Simulation summary

compound, space group, case, method, ionization potential [eV]
CsKCd2Sb2, P-3m1, "(11-20) facet, 7.2 Å film", HISS, 4.17
Ga3Al2NP4, -, "film, in (010) orientation,, about 8 Å thick (on the ordered crystal's own axes), with As for the outermost P", HSEsol, 5.92